At the r2SCAN+rVV10 level, the 121Sb Mössbauer spectrum of Rb3AcSb2Se6 in C2/m shows an antimony isomer shift referenced to InSb of -8.37 mm/s, a Sb quadrupole coupling constant of 0.56 mm/s, an EFG tensor eigenvalue Vzz for Sb of -1.28 ×10²¹ V/m² and a ηQ(Sb) of 0.02.
According to r2SCAN, CdNiTh in Cmcm has an imaginary part of the dielectric constant due to interband transitions at 0.5 eV of 52, an imaginary part of the dielectric constant due to interband transitions at 0.75 eV of 44, an imaginary part of the dielectric constant due to interband transitions at 1 eV of 44, an imaginary part of the dielectric constant due to interband transitions at 1.25 eV of 35, an imaginary part of the dielectric constant due to interband transitions at 1.5 eV of 31 and an imaginary part of the dielectric constant due to interband transitions at 2 eV of 24.
At the r2SCAN+rVV10 level, Hg3PuO2F6 in Cmmm shows a magnetic moment per atom of 0.33 Bohr magnetons per atom.
According to r2SCAN+U, Mo₂CrTlO₈ in Pnma has a ⟨V_Bader⟩(Tl) of 29.7 Å^3, a ⟨V_Bader⟩(Cr) of 7.6 Å^3, a ⟨V_Bader⟩(Mo) of 10.8 Å^3 and a ⟨V_Bader⟩(O) of 15.6 Å^3.
At the r2SCAN level, GaAuBa₂ in P2₁/m shows a number of electrons in occupied 4p states per Ga atom of 3.2 and a mean energy of the filled gallium 4p states measured from the Fermi level of -1.44 eV.
At the r2SCAN level, Sn₃In₃Au₄ in P3m1 shows a bulk modulus K of 77 GPa.
At the r2SCAN level, Ni₂HfLa in P4/mmm shows an unscreened free-carrier plasma energy ħω_p of 5.06 eV, a smallest principal value of unscreened ħω_p of 3.99 eV, a lowest volume plasmon energy Ep of 11.80 eV, a plasmonic quality factor −ε1/ε2 at 633 nm of 0.03, a solar absorptance of an opaque sample of 41 % and a light transmittance τv of a 10 nm layer of 29 %.
According to r2SCAN, TiMnCo2Ir2In2 in P-4m2 has an imaginary part of the dielectric constant due to interband transitions at 3 eV of 23 and an imaginary part of the dielectric constant due to interband transitions at 5 eV of 9.0.